Computed values

Compound; Symmetry; Functional; Result
monoclinic SrAgMnTe3; P21/m, No. 11; r²SCAN+rVV10; "modulus of the Mn atomic spin moment with SO coupling 4.20 Bohr magnetons; net spin moment with SOC 4.10 μB per formula unit"
monoclinic Cs3Ce2PuTe6; C2/m, No. 12; r²SCAN+rVV10; "modulus of the Ce atomic spin moment with SO coupling 1.04 Bohr magnetons; modulus of the Pu atomic spin moment with SO coupling 4.79 Bohr magnetons; net spin moment with SOC 6.85 μB per formula unit"
Na3Cr2US6; C2/m; DFT-r2SCAN; "modulus of the Cr atomic spin moment with SO coupling 3.11 Bohr magnetons; modulus of the U atomic spin moment with SO coupling 2.00 Bohr magnetons; net spin moment with SOC 8.88 μB per formula unit"
monoclinic Sr2AmMoO6; P21/c, No. 14; r²SCAN+U; "modulus of the Am atomic spin moment with SO coupling 4.93 Bohr magnetons; modulus of the Mo atomic spin moment with SO coupling 0.76 Bohr magnetons; net spin moment with SOC 6.82 μB per formula unit"
orthorhombic Ti8VSn2; Immm, No. 71; DFT-r2SCAN; modulus of the V atomic spin moment with SO coupling 1.27 Bohr magnetons
tetragonal Fe3Pt12Al; P4/mmm, No. 123; DFT-r2SCAN; modulus of the Fe atomic spin moment with SO coupling 3.60 Bohr magnetons
trigonal NaCaNpCl6; P-31c, No. 163; r²SCAN+rVV10; "modulus of the Np atomic spin moment with SO coupling 3.55 Bohr magnetons; net spin moment with SOC 3.87 μB per formula unit"
monoclinic Hf2V4Ga3N3; C2/c, No. 15; DFT-r2SCAN; modulus of the V atomic spin moment with SO coupling 0.99 Bohr magnetons
cubic Rb2AgCmBr6; Fm-3m, No. 225; r²SCAN+rVV10; size of the spin moment μ_S per curium atom with spin-orbit interaction included 6.54 Bohr magnetons
triclinic BiRuO5; P1, No. 1; r²SCAN+rVV10; modulus of the Ru atomic spin moment with SO coupling 0.43 Bohr magnetons
rhombohedral Eu6TaO12; R-3, No. 148; DFT-r2SCAN; "modulus of the Eu atomic spin moment with SO coupling 5.85 Bohr magnetons; net spin moment with SOC 34.87 μB per formula unit"
monoclinic K2CeYTe4; P2/m, No. 10; r²SCAN+rVV10; modulus of the Ce atomic spin moment with SO coupling 1.03 Bohr magnetons
monoclinic Rb2NpS3; C2/m, No. 12; r²SCAN+rVV10; modulus of the Np atomic spin moment with SO coupling 2.80 Bohr magnetons
La21Co8Sn7C12; Fm-3m; DFT-r2SCAN; "modulus of the Co atomic spin moment with SO coupling 0.33 Bohr magnetons; net spin moment with SOC 3.54 μB per formula unit"
monoclinic Rb3YU2Te6; C2/m, No. 12; r²SCAN+rVV10; "modulus of the U atomic spin moment with SO coupling 2.66 Bohr magnetons; net spin moment with SOC 5.78 μB per formula unit"
Sr2NiPt4Sb3; P-4m2; DFT-r2SCAN; "modulus of the Ni atomic spin moment with SO coupling 0.90 Bohr magnetons; net spin moment with SOC 0.92 μB per formula unit"
monoclinic Li3Ce2HfS6; C2/m, No. 12; DFT-r2SCAN; modulus of the Ce atomic spin moment with SO coupling 1.01 Bohr magnetons
tetragonal TlSr2MnO5; P4/mmm, No. 123; r²SCAN+U; modulus of the Mn atomic spin moment with SO coupling 3.13 Bohr magnetons
KMnNpO6; P312; r²SCAN+U; "modulus of the Mn atomic spin moment with SO coupling 2.57 Bohr magnetons; net spin moment with SOC 2.99 μB per formula unit"
monoclinic VSbF2; C2/m, No. 12; r²SCAN+U+rVV10; modulus of the V atomic spin moment with SO coupling 2.24 Bohr magnetons
monoclinic Na3Ba2NpS6; C2/m, No. 12; r²SCAN+rVV10; modulus of the Np atomic spin moment with SO coupling 2.19 Bohr magnetons
orthorhombic UAs2; Pnma, No. 62; DFT-r2SCAN; "modulus of the U atomic spin moment with SO coupling 1.87 Bohr magnetons; net spin moment with SOC 1.92 μB per formula unit"
monoclinic TlCaTiBr6; C2/c, No. 15; r²SCAN+U+rVV10; "modulus of the Ti atomic spin moment with SO coupling 0.89 Bohr magnetons; net spin moment with SOC 1.00 μB per formula unit"
monoclinic Sr2ScIrO6; C2/m, No. 12; DFT-r2SCAN; "modulus of the Ir atomic spin moment with SO coupling 0.73 Bohr magnetons; net spin moment with SOC 1.75 μB per formula unit"
hexagonal TiAuIn; P63/mmc, No. 194; DFT-r2SCAN; modulus of the Ti atomic spin moment with SO coupling 1.22 Bohr magnetons
Ra2TcF8; C2/m; DFT-r2SCAN; "modulus of the Tc atomic spin moment with SO coupling 1.70 Bohr magnetons; net spin moment with SOC 2.99 μB per formula unit"
tetragonal Sr2MnIr3Ge4; P-4m2, No. 115; DFT-r2SCAN; modulus of the Mn atomic spin moment with SO coupling 3.62 Bohr magnetons
orthorhombic TlZnPdF6; Imma, No. 74; DFT-r2SCAN; modulus of the Pd atomic spin moment with SO coupling 0.53 Bohr magnetons
orthorhombic W5MnIr6; Immm, No. 71; DFT-r2SCAN; "modulus of the W atomic spin moment with SO coupling 0.16 Bohr magnetons; modulus of the Mn atomic spin moment with SO coupling 3.39 Bohr magnetons"
orthorhombic RbPtWO6; Imma, No. 74; DFT-r2SCAN; "modulus of the Pt atomic spin moment with SO coupling 0.04 Bohr magnetons; net spin moment with SOC 0.04 μB per formula unit"
monoclinic BeMnPaO5; C2/c, No. 15; r²SCAN+U; "modulus of the Mn atomic spin moment with SO coupling 3.30 Bohr magnetons; net spin moment with SOC 4.00 μB per formula unit"
orthorhombic AgMnPaS4; Imma, No. 74; DFT-r2SCAN; modulus of the Mn atomic spin moment with SO coupling 4.26 Bohr magnetons